Relaxed structures from a DFT study of Pt on Si's site near the interface of pseudomorphic Si0.75Ge0.25 on Si(001)

They can include metastable forms and reference structures, such as a clean host or a free molecule. Learned potentials proposed many of the starting structures, and made any amorphous part.

A periodic cell (Ge60PtSi419, charge +1, net moment 1 μB), relaxed in HSE06:
480
Lattice="12.174 12.174 0 -12.174 12.174 0 0 0 32.9198" pbc="T T T"
Si -0.61 1.855 0.691
Ge -1.83 5.474 0.713
Si 1.83 6.683 0.706
Si -6.704 7.927 0.704
Si 5.469 7.926 0.704
Ge -3.053 9.136 0.712
Ge 9.12 9.134 0.712
Ge 0.63 10.307 0.688
Si -7.903 11.566 0.714
Si 4.27 11.565 0.713
Si -4.259 12.773 0.684
Si 7.915 12.773 0.685
Si -0.61 14.028 0.689
Si -9.136 15.205 0.709
Si 3.038 15.205 0.709
Si -5.495 16.462 0.687
Si 6.68 16.462 0.687
Ge -1.831 17.648 0.712
Si 1.83 18.857 0.707
Ge 0.63 22.481 0.689
Ge 0.013 0.025 2.087
Si -1.205 3.632 2.105
Si 2.405 4.849 2.059
Si -6.067 6.111 2.052
Si 6.106 6.11 2.052
Si -2.422 7.31 2.119
Si 1.231 8.478 2.107
Si -7.317 9.739 2.086
Si 4.856 9.739 2.086
Si -3.704 10.98 2.086
Si 8.469 10.979 2.086
Ge 0.013 12.199 2.086
Si -8.514 13.39 2.079
Si 3.659 13.389 2.078
Ge -4.864 14.618 2.081
Ge 7.31 14.618 2.081
Si -1.205 15.806 2.104
Si 2.405 17.023 2.058
Si -2.423 19.483 2.119
Si 1.231 20.652 2.107
Ge 4.248 5.498 3.437
Si -4.263 6.713 3.436
Ge 4.248 17.672 3.436
Si -4.264 18.885 3.436
Si -3.01 3.031 3.477
Si 0.602 4.277 3.46
Si -0.592 7.895 3.477
Si -9.134 9.138 3.465
Si 3.039 9.137 3.466
Si -5.505 10.355 3.461
Si 6.668 10.354 3.461
Ge -1.869 11.57 3.498
Ge 10.304 11.57 3.498
Si -10.309 12.786 3.467
Si 1.865 12.786 3.467
Si -6.705 13.971 3.461
Si 5.468 13.971 3.461
Si -3.01 15.204 3.477
Si 0.602 16.451 3.458
Si -0.593 20.068 3.476
Si 3.609 7.321 4.84
Si -4.879 8.52 4.789
Si 7.293 8.517 4.788
Si -1.2 9.71 4.829
Si -9.707 10.976 4.823
Si 2.467 10.977 4.824
Si -6.086 12.178 4.84
Si 6.087 12.179 4.839
Si 3.609 19.495 4.84
Si -1.201 21.883 4.828
Ge 1.208 2.437 4.871
Ge -3.642 4.881 4.854
Si 0.004 6.079 4.857
Si -2.456 13.421 4.897
Si 9.718 13.421 4.896
Ge 1.207 14.611 4.869
Ge -7.305 15.801 4.878
Ge 4.867 15.801 4.877
Ge -3.642 17.054 4.854
Si 0.004 18.252 4.856
Si 1.821 6.685 6.226
Ge -6.695 7.886 6.205
Ge 5.479 7.884 6.206
Ge -3.04 9.083 6.206
Ge 0.619 10.372 6.225
Si -7.914 11.62 6.201
Si 4.26 11.621 6.202
Si -4.289 12.819 6.226
Si 7.883 12.819 6.224
Si 1.821 18.859 6.225
Ge -3.04 21.254 6.203
Ge 0.619 22.546 6.223
Si -0.644 1.829 6.274
Si 3.029 3.052 6.287
Si -1.792 5.468 6.254
Si -0.642 14.003 6.274
Si 3.027 15.227 6.286
Si -5.467 16.428 6.267
Si 6.706 16.43 6.264
Si -1.791 17.64 6.254
Si -0.002 0.032 7.645
Si -1.219 3.655 7.642
Si 2.428 4.881 7.625
Si -2.455 7.249 7.622
Si 1.207 8.501 7.583
Ge -7.293 9.79 7.6
Ge 4.88 9.789 7.599
Ge -3.634 10.982 7.62
Ge 8.538 10.978 7.613
Si -0.003 12.207 7.647
Si -8.519 13.402 7.621
Si 3.651 13.404 7.62
Si -4.872 14.616 7.625
Si 7.3 14.618 7.622
Si -1.218 15.827 7.643
Si 2.426 17.055 7.625
Si -6.096 18.226 7.628
Si 6.077 18.228 7.627
Si -2.454 19.422 7.62
Si 1.207 20.674 7.582
Si 0.612 4.272 9.002
Si 4.259 5.445 8.992
Si -4.275 6.651 8.978
Ge -0.622 7.92 9.005
Ge 3.003 9.148 9.002
Si -5.465 10.359 9.006
Si 6.71 10.358 9.003
Si -1.797 11.584 9.034
Si 10.374 11.579 9.025
Si -10.342 12.809 8.991
Si 1.831 12.811 8.994
Si -6.7 14.031 8.984
Si 5.47 14.036 8.98
Si -3.05 15.208 9.002
Si 9.12 15.21 8.999
Si 0.612 16.445 9.004
Si 4.258 17.622 8.99
Si -4.271 18.822 8.978
Ge -0.621 20.093 9.005
Ge 3.003 21.322 9.001
Si 1.254 2.459 10.357
Si -3.696 4.848 10.359
Si 0.025 6.08 10.386
Ge 3.657 7.271 10.41
Ge -4.863 8.505 10.383
Ge 7.314 8.504 10.379
Si -1.224 9.767 10.416
Si -9.801 10.991 10.374
Si 2.37 10.991 10.375
Ge -6.058 12.205 10.383
Ge 6.108 12.207 10.373
Si -2.442 13.397 10.38
Si 9.727 13.391 10.366
Si 1.252 14.635 10.364
Si -7.31 15.82 10.386
Si 4.861 15.825 10.386
Si -3.692 17.019 10.359
Si 0.024 18.253 10.387
Ge 3.655 19.446 10.41
Si -1.224 21.941 10.413
Ge -0.586 1.805 11.741
Ge -1.858 5.514 11.734
Ge -1.856 17.689 11.74
Si 3.04 3.058 11.763
Si 1.806 6.677 11.796
Si -6.682 7.876 11.803
Si 5.497 7.875 11.799
Si -3.041 9.165 11.784
Si 9.136 9.167 11.782
Si 0.604 10.347 11.773
Ge -7.959 11.582 11.768
Ge 4.215 11.583 11.763
Si -4.223 12.806 11.795
Si 7.942 12.814 11.78
Ge -0.579 13.984 11.761
Si 3.041 15.235 11.766
Si -5.49 16.432 11.758
Si 6.676 16.439 11.759
Si 1.805 18.851 11.797
Si 0.604 22.521 11.77
Si -2.48 7.341 13.142
Si 1.236 8.529 13.126
Si 8.51 10.981 13.14
Si -4.854 14.631 13.131
Si 7.316 14.635 13.125
Si -2.48 19.517 13.146
Si 1.236 20.703 13.125
Ge -1.22 3.664 13.176
Si 2.448 4.87 13.15
Ge -7.302 9.715 13.193
Ge 4.873 9.715 13.185
Si -3.649 10.974 13.159
Si 0.006 12.138 13.169
Si -8.568 13.417 13.154
Si 3.605 13.42 13.151
Ge -1.216 15.854 13.2
Si 2.445 17.048 13.159
Si -6.08 18.238 13.162
Si 6.086 18.245 13.171
Si 0.005 24.314 13.159
Si 0.647 4.265 14.521
Si 4.262 5.481 14.53
Si -4.27 6.705 14.53
Ge -0.623 7.949 14.513
Si -1.825 11.557 14.523
Si 10.33 11.585 14.492
Si 1.824 12.749 14.522
Si -10.361 12.753 14.523
Ge -6.701 14.006 14.532
Ge 5.474 14.006 14.525
Si -3.085 15.251 14.547
Si 9.085 15.259 14.534
Si 4.252 17.651 14.545
Si -4.271 18.881 14.531
Ge -0.619 20.134 14.517
Si 3.014 9.108 14.556
Si -5.447 10.36 14.557
Si 6.726 10.364 14.55
Si 0.662 16.452 14.554
Si 3.004 21.281 14.565
Ge 1.229 2.427 15.92
Si -3.664 4.895 15.91
Ge 0.018 6.076 15.932
Si 3.655 7.296 15.908
Si -4.855 8.526 15.903
Si 7.302 8.527 15.901
Si -1.231 9.775 15.928
Si -9.758 10.937 15.915
Si 2.427 10.944 15.906
Si -6.099 12.15 15.929
Si 6.079 12.155 15.925
Ge -2.463 13.394 15.915
Ge 9.707 13.408 15.907
Ge 1.227 14.592 15.93
Si -7.302 15.86 15.925
Si 4.874 15.855 15.929
Si -3.664 17.068 15.91
Si 3.656 19.486 15.934
Si -1.275 21.968 15.893
Ge 0.026 18.292 15.977
Si -0.633 1.867 17.303
Si -1.853 5.478 17.294
Si 1.864 6.703 17.311
Si -6.676 7.909 17.268
Si 5.48 7.919 17.265
Si -3.046 9.133 17.282
Si 9.115 9.144 17.273
Si 0.604 10.357 17.28
Si 4.251 11.548 17.273
Si -7.938 11.553 17.277
Si -4.305 12.767 17.309
Si 7.873 12.774 17.304
Si -0.623 13.997 17.321
Si -9.096 15.231 17.302
Si 3.086 15.202 17.299
Si 6.701 16.446 17.281
Si -5.475 16.451 17.282
Si -1.849 17.635 17.302
Si 0.517 22.613 17.25
Si 1.901 18.853 17.4
Si -6.078 6.09 18.647
Si 6.103 6.103 18.638
Si -2.435 7.312 18.647
Si 1.222 8.531 18.645
Si -7.328 9.717 18.621
Si 4.865 9.732 18.64
Si -8.515 13.388 18.643
Si -4.879 14.616 18.646
Si 7.297 14.615 18.648
Si -2.41 19.497 18.619
Pt 1.226 20.773 18.573
Si -0.028 0.051 18.661
Si -1.231 3.675 18.667
Si 2.453 4.873 18.663
Si -3.677 10.943 18.651
Si 8.505 10.954 18.651
Si -0.009 12.166 18.658
Si 3.663 13.37 18.653
Si -1.227 15.822 18.667
Si 2.468 16.996 18.697
Si 0.615 4.264 20.01
Si 4.282 5.486 20.015
Si -4.256 6.697 20.01
Si -0.603 7.91 20.004
Si 3.045 9.133 20.01
Si -5.503 10.33 20.018
Si 6.687 10.341 20.009
Si -1.841 11.552 20.012
Si 10.332 11.574 20.004
Si -10.347 12.781 19.996
Si 1.825 12.777 20.009
Si -6.696 13.998 20.011
Si 5.483 13.988 20.015
Si -3.053 15.208 20.015
Si 9.122 15.217 20.015
Si 0.609 16.419 20.018
Si 4.294 17.629 20.029
Si -4.24 18.882 20.01
Si -0.553 20.096 19.971
Si 3.037 21.217 20.008
Si -9.763 10.926 21.331
Si -1.191 21.925 21.343
Si 1.22 2.432 21.366
Si -3.653 4.869 21.373
Si 0.006 6.088 21.37
Si 3.657 7.307 21.369
Si -4.872 8.514 21.374
Si 7.308 8.522 21.368
Si -1.218 9.731 21.369
Si 2.438 10.955 21.372
Si -6.092 12.168 21.365
Si 6.091 12.166 21.374
Si -2.442 13.381 21.37
Si 9.733 13.393 21.376
Si 1.218 14.595 21.377
Si -7.298 15.827 21.369
Si 4.884 15.804 21.387
Si -3.647 17.046 21.362
Si 0.032 18.266 21.353
Si 3.671 19.436 21.395
Si -0.607 1.824 22.726
Si 3.045 3.043 22.725
Si -1.822 5.475 22.728
Si 1.831 6.696 22.73
Si -6.68 7.905 22.748
Si 5.482 7.911 22.731
Si -3.042 9.126 22.732
Si 0.608 10.345 22.728
Si -7.92 11.542 22.707
Si 4.262 11.564 22.732
Si -4.264 12.771 22.731
Si 7.914 12.776 22.735
Si -0.613 13.99 22.73
Si 3.044 15.212 22.734
Si -5.472 16.435 22.729
Si 6.706 16.425 22.741
Si -1.819 17.659 22.715
Si 1.833 18.862 22.744
Si -3.03 21.292 22.713
Si 0.612 22.518 22.731
Si 0.002 0 24.088
Si -1.214 3.65 24.089
Si 2.436 4.868 24.088
Si -2.433 7.298 24.09
Si 1.219 8.521 24.089
Si -7.307 9.734 24.088
Si 4.875 9.738 24.088
Si -3.652 10.95 24.092
Si 8.538 10.95 24.082
Si -0.001 12.168 24.092
Si -8.53 13.379 24.071
Si 3.653 13.387 24.094
Si -4.867 14.603 24.084
Si 7.311 14.599 24.098
Si -1.21 15.827 24.079
Si 2.437 17.032 24.099
Si 6.092 18.247 24.101
Si -6.084 18.258 24.088
Si -2.425 19.476 24.083
Si 1.22 20.693 24.093
Si 0.611 4.26 25.449
Si 4.263 5.474 25.446
Si -0.607 7.911 25.449
Si 3.047 9.129 25.447
Si -5.479 10.343 25.449
Si 6.705 10.34 25.442
Si -10.346 12.782 25.447
Si -6.698 13.988 25.434
Si -3.041 15.216 25.441
Si -4.255 18.865 25.444
Si -3.037 3.037 25.453
Si -4.254 6.688 25.455
Si -9.13 9.129 25.452
Si -1.826 11.562 25.453
Si 10.354 11.562 25.451
Si 1.825 12.78 25.451
Si 5.48 13.995 25.452
Si 0.608 16.43 25.453
Si 4.262 17.646 25.455
Si -0.606 20.084 25.452
Si 1.22 2.435 26.808
Si -3.651 4.86 26.814
Si 0 6.085 26.811
Si 3.654 7.302 26.803
Si -4.868 8.516 26.808
Si 7.312 8.517 26.805
Si -1.216 9.736 26.811
Si -9.737 10.958 26.808
Si 2.438 10.955 26.808
Si -6.089 12.171 26.805
Si 6.093 12.167 26.806
Si -2.432 13.392 26.809
Si 9.744 13.388 26.815
Si 1.218 14.606 26.812
Si -7.306 15.816 26.798
Si 4.872 15.819 26.812
Si -3.651 17.037 26.805
Si 0 18.257 26.812
Si 3.652 19.475 26.808
Si -1.214 21.91 26.812
Si -0.603 1.826 28.173
Si -1.826 5.472 28.171
Si 1.829 6.696 28.166
Si -6.694 7.907 28.165
Si 5.482 7.906 28.16
Si -3.043 9.13 28.17
Si 0.613 10.346 28.167
Si -7.913 11.565 28.17
Si 4.264 11.562 28.168
Si -4.264 12.783 28.164
Si 7.913 12.779 28.169
Si -0.607 14.001 28.173
Si -9.126 15.216 28.167
Si 3.046 15.215 28.171
Si -5.482 16.426 28.162
Si 6.695 16.428 28.173
Si -1.829 17.645 28.169
Si 1.828 18.869 28.169
Si -3.041 21.303 28.17
Si 0.614 22.521 28.169
Si -1.215 3.65 29.538
Si 2.439 4.871 29.525
Si 6.079 6.079 29.521
Si -2.44 7.299 29.524
Si 1.223 8.522 29.527
Si -7.3 9.733 29.521
Si 4.875 9.731 29.519
Si -3.652 10.959 29.528
Si 8.523 10.957 29.531
Si -12.166 12.173 29.529
Si 0.006 12.172 29.527
Si -8.52 13.393 29.532
Si 3.656 13.39 29.531
Si -4.875 14.604 29.529
Si 7.301 14.601 29.533
Si -1.217 15.825 29.537
Si 2.438 17.044 29.528
Si 6.08 18.255 29.527
Si -2.44 19.472 29.524
Si 1.223 20.697 29.529
Si 0.619 4.263 30.89
Si 4.257 5.478 30.895
Si -4.271 6.695 30.882
Si -0.609 7.906 30.875
Si -9.118 9.124 30.887
Si 3.056 9.123 30.886
Si -5.482 10.349 30.885
Si 6.692 10.347 30.886
Si -1.822 11.572 30.883
Si 10.353 11.572 30.884
Si -10.344 12.782 30.893
Si 1.83 12.781 30.891
Si -6.699 14 30.899
Si 5.475 13.999 30.901
Si -3.05 15.211 30.89
Si 9.126 15.211 30.892
Si 0.617 16.437 30.89
Si 4.257 17.652 30.898
Si -4.273 18.867 30.879
Si -0.61 20.08 30.875
Si -3.679 4.865 32.235
Si 0.021 6.096 32.242
Si -4.899 8.515 32.239
Si 7.274 8.512 32.238
Si -1.22 9.734 32.217
Si -9.698 10.959 32.238
Si 2.476 10.958 32.237
Si -3.68 17.039 32.234
Si 0.02 18.27 32.243
Si -1.22 21.907 32.218
Si 1.221 2.436 32.253
Si 3.651 7.302 32.264
Si -6.087 12.17 32.256
Si 6.087 12.169 32.257
Si -2.431 13.391 32.256
Si 9.744 13.391 32.258
Si 1.221 14.609 32.251
Si -7.317 15.827 32.261
Si 4.857 15.826 32.262
Si 3.651 19.477 32.265

A periodic cell (Ge60PtSi419), relaxed in HSE06:
480
Lattice="12.174 12.174 0 -12.174 12.174 0 0 0 32.9198" pbc="T T T"
Si -0.61 1.854 0.69
Ge -1.83 5.475 0.713
Si 1.83 6.683 0.706
Si -6.704 7.929 0.703
Si 5.469 7.926 0.703
Ge -3.053 9.136 0.711
Ge 9.119 9.133 0.711
Ge 0.63 10.308 0.688
Si -7.903 11.566 0.713
Si 4.27 11.565 0.713
Si -4.259 12.774 0.683
Si 7.914 12.772 0.685
Si -0.611 14.029 0.69
Si -9.135 15.205 0.709
Si 3.037 15.206 0.708
Si -5.495 16.462 0.686
Si 6.68 16.463 0.687
Ge -1.832 17.649 0.712
Si 1.83 18.858 0.706
Ge 0.63 22.481 0.688
Ge 0.013 0.025 2.087
Si -1.205 3.632 2.105
Si 2.406 4.849 2.059
Si -6.067 6.112 2.052
Si 6.106 6.109 2.052
Si -2.422 7.311 2.119
Si 1.231 8.478 2.107
Si -7.317 9.74 2.086
Si 4.856 9.738 2.086
Si -3.704 10.981 2.087
Si 8.469 10.978 2.086
Ge 0.013 12.2 2.086
Si -8.514 13.389 2.079
Si 3.659 13.39 2.078
Ge -4.864 14.618 2.081
Ge 7.31 14.618 2.081
Si -1.206 15.807 2.104
Si 2.405 17.024 2.058
Si -2.423 19.483 2.12
Si 1.231 20.652 2.108
Ge 4.248 5.496 3.438
Si -4.263 6.714 3.437
Ge 4.248 17.673 3.437
Si -4.264 18.884 3.437
Si -3.01 3.03 3.478
Si 0.602 4.276 3.461
Si -0.593 7.895 3.478
Si -9.134 9.137 3.466
Si 3.04 9.136 3.466
Si -5.505 10.355 3.462
Si 6.668 10.352 3.462
Ge -1.87 11.571 3.499
Ge 10.304 11.569 3.498
Si -10.309 12.784 3.467
Si 1.865 12.786 3.468
Si -6.705 13.97 3.462
Si 5.468 13.971 3.462
Si -3.011 15.204 3.478
Si 0.601 16.452 3.459
Si -0.593 20.068 3.477
Si 3.61 7.319 4.842
Si -4.879 8.52 4.792
Si 7.293 8.515 4.791
Si -1.201 9.71 4.83
Si -9.706 10.975 4.825
Si 2.467 10.976 4.825
Si -6.086 12.178 4.843
Si 6.087 12.177 4.84
Si 3.609 19.495 4.842
Si -1.201 21.882 4.83
Ge 1.21 2.435 4.871
Ge -3.642 4.881 4.855
Si 0.004 6.078 4.858
Si -2.457 13.421 4.899
Si 9.718 13.419 4.897
Ge 1.206 14.611 4.87
Ge -7.305 15.799 4.88
Ge 4.867 15.801 4.878
Ge -3.642 17.053 4.857
Si 0.004 18.252 4.858
Si 1.822 6.682 6.227
Ge -6.696 7.886 6.208
Ge 5.479 7.88 6.21
Ge -3.04 9.084 6.209
Ge 0.619 10.372 6.226
Si -7.914 11.618 6.204
Si 4.261 11.618 6.203
Si -4.29 12.819 6.23
Si 7.884 12.816 6.226
Si 1.821 18.858 6.227
Ge -3.04 21.252 6.206
Ge 0.62 22.543 6.225
Si -0.641 1.826 6.274
Si 3.029 3.049 6.29
Si -1.792 5.467 6.256
Si -0.643 14.004 6.276
Si 3.025 15.228 6.287
Si -5.467 16.425 6.271
Si 6.706 16.429 6.267
Si -1.791 17.639 6.257
Si 0 0.029 7.648
Si -1.215 3.652 7.641
Si 2.429 4.878 7.627
Si -2.456 7.249 7.624
Si 1.207 8.499 7.584
Ge -7.294 9.789 7.605
Ge 4.882 9.787 7.602
Ge -3.635 10.982 7.625
Ge 8.54 10.976 7.617
Si -0.004 12.207 7.648
Si -8.519 13.399 7.626
Si 3.65 13.403 7.619
Si -4.872 14.614 7.632
Si 7.301 14.616 7.622
Si -1.218 15.828 7.647
Si 2.425 17.055 7.628
Si -6.095 18.222 7.635
Si 6.077 18.228 7.63
Si -2.453 19.42 7.626
Si 1.207 20.673 7.587
Si 0.614 4.267 9.004
Si 4.258 5.437 8.999
Si -4.275 6.651 8.981
Ge -0.621 7.919 9.007
Ge 3.004 9.144 9.004
Si -5.466 10.359 9.013
Si 6.712 10.355 9.007
Si -1.797 11.586 9.038
Si 10.377 11.575 9.029
Si -10.341 12.804 8.997
Si 1.83 12.81 8.994
Si -6.701 14.027 8.991
Si 5.468 14.036 8.977
Si -3.049 15.208 9.008
Si 9.126 15.205 8.996
Si 0.612 16.445 9.009
Si 4.256 17.623 8.994
Si -4.27 18.819 8.984
Ge -0.62 20.09 9.011
Ge 3.002 21.32 9.008
Si 1.254 2.455 10.363
Si -3.688 4.843 10.352
Si 0.028 6.077 10.385
Ge 3.659 7.268 10.412
Ge -4.868 8.505 10.39
Ge 7.32 8.501 10.387
Si -1.226 9.766 10.417
Si -9.802 10.988 10.385
Si 2.369 10.99 10.374
Ge -6.062 12.202 10.395
Ge 6.105 12.207 10.369
Si -2.439 13.399 10.387
Si 9.731 13.387 10.368
Si 1.252 14.633 10.366
Si -7.314 15.811 10.398
Si 4.86 15.824 10.385
Si -3.689 17.018 10.369
Si 0.025 18.252 10.397
Ge 3.653 19.444 10.419
Si -1.22 21.938 10.421
Ge -0.583 1.798 11.748
Ge -1.854 5.51 11.733
Si 6.686 16.433 11.747
Si 3.036 3.042 11.779
Si 1.808 6.673 11.796
Si -6.687 7.876 11.813
Si 5.499 7.871 11.802
Si -3.041 9.165 11.786
Si 9.142 9.162 11.793
Si 0.603 10.346 11.773
Ge -7.961 11.574 11.784
Ge 4.213 11.582 11.761
Si -4.222 12.807 11.8
Si 7.939 12.811 11.773
Ge -0.577 13.991 11.771
Si 3.04 15.235 11.768
Si -5.491 16.428 11.763
Ge -1.854 17.691 11.754
Si 1.805 18.851 11.81
Si 0.606 22.515 11.784
Si -2.475 7.34 13.139
Si 1.237 8.526 13.124
Si 8.503 10.983 13.135
Si 3.605 13.418 13.15
Si -4.854 14.63 13.14
Si 7.318 14.632 13.118
Si 1.235 20.7 13.146
Ge -1.219 3.661 13.177
Si 2.447 4.865 13.153
Ge -7.316 9.708 13.217
Ge 4.869 9.714 13.182
Si -3.65 10.973 13.163
Si 0.007 12.136 13.169
Si -8.584 13.397 13.182
Ge -1.203 15.861 13.218
Si 2.449 17.044 13.165
Si -6.079 18.235 13.166
Si 6.102 18.233 13.156
Si -2.465 19.519 13.169
Si 0.002 24.308 13.171
Si 0.648 4.258 14.524
Si 4.262 5.476 14.533
Si -4.264 6.705 14.524
Ge -0.62 7.948 14.513
Si 6.721 10.361 14.545
Si -1.824 11.559 14.524
Si 10.314 11.588 14.489
Si 1.824 12.75 14.522
Ge -6.704 13.999 14.539
Ge 5.479 13.999 14.52
Si 9.082 15.26 14.532
Si 4.28 17.636 14.525
Si -4.269 18.879 14.536
Si 3.012 9.105 14.555
Si -5.448 10.358 14.562
Si -10.371 12.712 14.566
Si -3.082 15.255 14.553
Si 0.669 16.477 14.581
Ge -0.611 20.138 14.557
Si 2.996 21.266 14.603
Ge 1.225 2.42 15.926
Si -3.664 4.897 15.907
Ge 0.016 6.073 15.932
Si 3.648 7.291 15.908
Si -4.84 8.525 15.9
Si 7.287 8.525 15.898
Si -1.224 9.777 15.927
Si 2.43 10.942 15.904
Si -6.112 12.141 15.938
Si 6.081 12.149 15.922
Ge -2.464 13.396 15.919
Ge 9.701 13.414 15.906
Ge 1.231 14.593 15.93
Si 4.883 15.842 15.922
Si -7.3 15.856 15.93
Si -3.649 17.075 15.92
Si 3.697 19.445 15.918
Si -1.3 21.991 15.899
Si -9.816 10.888 15.992
Ge 0.085 18.319 16.037
Si -0.651 1.9 17.307
Si -1.86 5.494 17.295
Si 1.86 6.699 17.312
Si -6.655 7.905 17.26
Si 5.472 7.908 17.265
Si -3.038 9.142 17.281
Si 9.09 9.147 17.266
Si 0.609 10.36 17.281
Si -7.951 11.531 17.287
Si 4.258 11.529 17.272
Si -4.309 12.767 17.31
Si 7.87 12.775 17.303
Si -0.621 14.005 17.322
Si -9.097 15.224 17.306
Si 3.107 15.163 17.296
Si 6.703 16.444 17.279
Si -5.469 16.451 17.283
Si -1.832 17.659 17.309
Si 2.023 18.824 17.446
Si 0.414 22.604 17.351
Pt 1.239 20.743 18.512
Si -6.07 6.086 18.646
Si 6.093 6.097 18.64
Si -2.435 7.324 18.648
Si 1.222 8.531 18.645
Si -7.301 9.704 18.628
Si 4.866 9.719 18.641
Si -8.521 13.377 18.646
Si -4.879 14.616 18.648
Si 7.296 14.615 18.648
Si -2.436 19.513 18.625
Si -0.068 0.1 18.663
Si -1.244 3.699 18.668
Si 2.447 4.867 18.663
Si -3.666 10.95 18.653
Si 8.496 10.958 18.653
Si -0.003 12.173 18.657
Si 3.677 13.344 18.651
Si -1.22 15.835 18.666
Si 2.511 16.94 18.688
Si -0.575 20.203 19.903
Si 3.047 21.154 19.94
Si 0.611 4.26 20.012
Si 4.273 5.483 20.014
Si -4.254 6.702 20.011
Si -0.602 7.912 20.005
Si 3.042 9.134 20.011
Si -5.488 10.332 20.012
Si 6.682 10.339 20.011
Si -1.833 11.558 20.01
Si 10.31 11.598 20.016
Si -10.359 12.765 19.992
Si 1.829 12.786 20.008
Si -6.7 13.995 20.008
Si 5.488 13.981 20.016
Si -3.049 15.215 20.011
Si 9.116 15.227 20.018
Si 0.622 16.445 20.006
Si 4.312 17.611 20.034
Si -4.255 18.884 20.005
Si -9.764 10.874 21.282
Si 0.037 18.337 21.285
Si -1.229 21.941 21.346
Si 1.219 2.421 21.362
Si -3.655 4.876 21.376
Si 0.006 6.087 21.371
Si 3.652 7.307 21.37
Si -4.866 8.518 21.375
Si 7.3 8.521 21.371
Si -1.215 9.735 21.369
Si 2.436 10.961 21.372
Si -6.094 12.164 21.361
Si 6.09 12.163 21.377
Si -2.44 13.386 21.368
Si 9.718 13.409 21.385
Si 1.217 14.614 21.368
Si -7.3 15.825 21.368
Si 4.895 15.795 21.393
Si -3.644 17.054 21.357
Si 3.693 19.433 21.381
Si -0.609 1.825 22.726
Si 3.042 3.041 22.721
Si -1.822 5.477 22.729
Si 1.828 6.696 22.731
Si -6.675 7.901 22.744
Si 5.476 7.913 22.731
Si -3.038 9.127 22.731
Si 9.129 9.132 22.72
Si 0.609 10.349 22.729
Si -7.94 11.527 22.679
Si 4.26 11.567 22.733
Si -4.267 12.773 22.725
Si 7.907 12.781 22.744
Si -0.609 14 22.723
Si 3.044 15.216 22.731
Si -5.47 16.437 22.723
Si 6.709 16.425 22.748
Si -1.796 17.687 22.676
Si 1.834 18.872 22.712
Si 0.608 22.516 22.704
Si -1.214 3.65 24.09
Si 2.436 4.866 24.086
Si -2.432 7.3 24.091
Si 1.218 8.523 24.09
Si -7.309 9.734 24.076
Si 4.871 9.74 24.09
Si -3.652 10.954 24.089
Si 8.527 10.955 24.091
Si -12.17 12.168 24.075
Si -0.002 12.176 24.088
Si -8.531 13.367 24.055
Si 3.65 13.392 24.093
Si -4.867 14.606 24.078
Si 7.309 14.603 24.107
Si -1.207 15.849 24.057
Si 2.431 17.046 24.08
Si -6.085 18.259 24.085
Si 6.095 18.25 24.103
Si -2.425 19.48 24.07
Si 1.218 20.696 24.073
Si 0.611 4.262 25.449
Si 4.262 5.474 25.443
Si 3.044 9.131 25.448
Si -5.483 10.345 25.44
Si 6.698 10.346 25.448
Si -1.826 11.567 25.448
Si 10.356 11.562 25.445
Si -10.348 12.781 25.438
Si 1.824 12.783 25.45
Si -6.702 13.985 25.423
Si -3.035 15.227 25.426
Si 0.608 16.437 25.441
Si 4.257 17.651 25.446
Si -4.252 18.868 25.436
Si -0.604 20.087 25.439
Si 3.041 21.305 25.439
Si -3.035 3.037 25.456
Si -4.252 6.688 25.456
Si -0.607 7.913 25.45
Si 5.475 13.999 25.455
Si 1.22 2.433 26.804
Si -3.649 4.861 26.815
Si 0 6.087 26.811
Si 3.653 7.302 26.802
Si -4.87 8.519 26.803
Si 7.311 8.517 26.801
Si -1.217 9.74 26.808
Si -9.738 10.958 26.8
Si 2.435 10.958 26.808
Si -6.089 12.172 26.799
Si 6.086 12.171 26.809
Si -2.431 13.402 26.799
Si 9.747 13.386 26.813
Si 1.216 14.613 26.806
Si -7.307 15.813 26.791
Si 4.865 15.826 26.808
Si -3.652 17.04 26.798
Si -0.001 18.261 26.803
Si 3.649 19.48 26.8
Si -1.212 21.91 26.805
Si -0.602 1.826 28.172
Si -1.825 5.473 28.172
Si 1.83 6.697 28.166
Si -6.697 7.909 28.159
Si 5.482 7.907 28.157
Si -3.045 9.133 28.166
Si 0.611 10.348 28.167
Si -7.914 11.566 28.164
Si 4.26 11.565 28.171
Si -4.263 12.787 28.156
Si 7.913 12.78 28.167
Si -0.607 14.005 28.168
Si -9.127 15.216 28.163
Si 3.043 15.219 28.168
Si -5.482 16.425 28.155
Si 6.692 16.43 28.169
Si -1.829 17.647 28.162
Si 1.826 18.872 28.163
Si -3.041 21.305 28.165
Si 0.614 22.522 28.163
Si -1.214 3.65 29.537
Si 2.439 4.87 29.523
Si 6.079 6.078 29.517
Si -2.441 7.301 29.523
Si 1.222 8.524 29.526
Si -7.301 9.735 29.517
Si 4.874 9.731 29.518
Si -3.653 10.964 29.523
Si 8.522 10.957 29.528
Si -12.166 12.172 29.526
Si 0.005 12.177 29.524
Si -8.521 13.393 29.528
Si 3.652 13.395 29.531
Si -4.875 14.605 29.525
Si 7.3 14.603 29.53
Si -1.218 15.828 29.533
Si 2.436 17.048 29.525
Si 6.078 18.258 29.524
Si -2.44 19.473 29.52
Si 1.222 20.698 29.525
Si 0.619 4.263 30.889
Si 4.257 5.478 30.893
Si -4.272 6.697 30.88
Si -0.61 7.908 30.874
Si -9.119 9.125 30.885
Si 3.056 9.124 30.885
Si 6.692 10.348 30.884
Si -5.482 10.352 30.881
Si -1.823 11.575 30.88
Si 10.353 11.572 30.882
Si -10.343 12.782 30.891
Si 1.828 12.783 30.891
Si -6.699 14.001 30.896
Si 5.474 14 30.899
Si -3.05 15.213 30.887
Si 9.125 15.212 30.89
Si 0.615 16.439 30.888
Si 4.256 17.654 30.895
Si -4.273 18.867 30.875
Si -0.61 20.081 30.873
Si -3.68 4.866 32.234
Si 0.02 6.097 32.242
Si -4.899 8.517 32.236
Si 7.273 8.512 32.236
Si -1.221 9.736 32.215
Si -9.697 10.959 32.237
Si 2.476 10.96 32.236
Si -3.681 17.039 32.232
Si 0.019 18.272 32.242
Si -1.221 21.908 32.216
Si 1.222 2.436 32.252
Si 3.65 7.302 32.263
Si -6.087 12.171 32.254
Si 6.086 12.169 32.255
Si -2.432 13.393 32.255
Si 9.743 13.391 32.257
Si 1.22 14.612 32.251
Si -7.317 15.827 32.259
Si 4.856 15.828 32.261
Si 3.65 19.479 32.264
